DFT results

Within ωB97M-V/SMD//B3LYP-D4 with no outer waters, aqueous [IrCl5(H2O)]²⁻ (octahedral, singlet) is found to have an intrinsic atomic orbital (IAO) charge of the Ir atom of 0.94 e, a mean partial charge per chlorine ligand in the intrinsic atomic orbital basis of -0.62 e, a sum of IAO atomic charges over the coordinated water molecule of 0.17 e and an IAO charge on the most positive H of 0.426 e.
Within ωB97M-V/SMD//B3LYP-D4 with no outer waters, aqueous [Ir(OH)3(H2O)3] (octahedral, singlet) is found to have an intrinsic atomic orbital (IAO) charge of the Ir atom of 1.30 e, a mean IAO partial charge on the OH ligands of -0.60 e, an average IAO charge per water ligand of 0.17 e and an IAO charge on the most positive H of 0.437 e.
the aqueous [Ir(NH₃)₅(H₂O)]4+ complex (octahedral, doublet) was studied in ωB97M-V/SMD//B3LYP-D4 with no outer waters, where its intrinsic atomic orbital (IAO) charge of the Ir atom equals 1.63 e, its IAO fragment charge averaged over the NH3 ligands equals 0.40 e, its sum of IAO atomic charges over the coordinated water molecule equals 0.36 e, its IAO charge on the most positive H equals 0.486 e and its atomic spin population of iridium equals 0.92.
Within ωB97M-V/SMD//B3LYP-D4 with no outer waters, the [Ir(NH₃)₃(H₂O)₃]3+ cation in aqueous media (octahedral, singlet) is found to have an intrinsic atomic orbital (IAO) charge of the Ir atom of 1.24 e, an IAO fragment charge averaged over the NH3 ligands of 0.37 e, an average IAO charge per water ligand of 0.22 e and an IAO charge on the most positive H of 0.450 e.
Within ωB97M-V/SMD//B3LYP-D4 with no outer waters, aqueous [IrCl(H2O)5]³⁺ (octahedral, doublet) is found to have an intrinsic atomic orbital (IAO) charge of the Ir atom of 1.65 e, an intrinsic atomic orbital (IAO) partial charge of the Cl ligand of -0.25 e, an average IAO charge per water ligand of 0.32 e, an IAO charge on the most positive H of 0.478 e and an atomic spin population of iridium of 0.70.